{"formula": "La3Ru2Zn9", "sg": "Immm, #71", "xc": "r2SCAN", "number of electrons in occupied 5d states per La atom": 2.9, "barycentre of the filled part of the La 5d band referenced to the Fermi energy [eV]": -2.32, "number of electrons in occupied 4f states per La atom": 0.2, "barycentre of the filled part of the La 4f band referenced to the Fermi energy [eV]": -1.45, "number of electrons in occupied 4d states per Ru atom": 7.8, "barycentre of the filled part of the Ru 4d band referenced to the Fermi energy [eV]": -1.95}
{"formula": "Sc10Ge3Bi3", "sg": "P-62m, #189", "xc": "r2SCAN", "number of electrons in occupied 6s states per Bi atom": 1.6, "barycentre of the filled part of the Bi 6s band referenced to the Fermi energy [eV]": -11.97, "number of electrons in occupied 6p states per Bi atom": 3.9, "barycentre of the filled part of the Bi 6p band referenced to the Fermi energy [eV]": -3.49}
{"formula": "La5Ru3", "sg": "P-1, #2", "xc": "r2SCAN", "number of electrons in occupied 5d states per La atom": 2.2, "barycentre of the filled part of the La 5d band referenced to the Fermi energy [eV]": -1.87, "number of electrons in occupied 4f states per La atom": 0.2, "barycentre of the filled part of the La 4f band referenced to the Fermi energy [eV]": -1.57, "number of electrons in occupied 4d states per Ru atom": 7.4, "barycentre of the filled part of the Ru 4d band referenced to the Fermi energy [eV]": -1.92}
{"formula": "Tl2ThI4Br2", "sg": "C2/m, #12", "xc": "r²SCAN+rVV10", "number of electrons in occupied 5p states per I atom": 5.2, "occupied I 5p band centre relative to the VBM [eV]": -1.17, "number of electrons in occupied 4p states per Br atom": 5.3, "occupied Br 4p band centre relative to the VBM [eV]": -1.72}
{"formula": "Ba3Ge6O9N4", "sg": "P3", "xc": "r2SCAN", "number of electrons in occupied 5p states per Ba atom": 5.9, "occupied Ba 5p band centre relative to the VBM [eV]": -10.38, "number of electrons in occupied 4s states per Ge atom": 0.6, "occupied Ge 4s band centre relative to the VBM [eV]": -7.77, "number of electrons in occupied 4p states per Ge atom": 1.1, "occupied Ge 4p band centre relative to the VBM [eV]": -3.97}
{"formula": "BaNiPdSn2", "sg": "I-4m2, #119", "xc": "r2SCAN", "number of electrons in occupied 5p states per Ba atom": 6.0, "barycentre of the filled part of the Ba 5p band referenced to the Fermi energy [eV]": -13.61, "number of electrons in occupied 3d states per Ni atom": 9.0, "barycentre of the filled part of the Ni 3d band referenced to the Fermi energy [eV]": -1.50, "number of electrons in occupied 4d states per Pd atom": 9.4, "barycentre of the filled part of the Pd 4d band referenced to the Fermi energy [eV]": -3.32}
{"formula": "HgMn(SeCN)4", "sg": "I-4", "xc": "r2SCAN", "number of electrons in occupied 2p states per N atom": 3.7, "occupied N 2p band centre relative to the VBM [eV]": -4.24, "number of electrons in occupied 4p states per Se atom": 4.2, "occupied Se 4p band centre relative to the VBM [eV]": -2.01}
{"formula": "CuCd2(AsO4)2", "sg": "P-1, #2", "xc": "r²SCAN+U", "number of electrons in occupied 4p states per As atom": 1.2, "occupied As 4p band centre relative to the VBM [eV]": -4.76, "number of electrons in occupied 2p states per O atom": 5.1, "occupied O 2p band centre relative to the VBM [eV]": -2.66}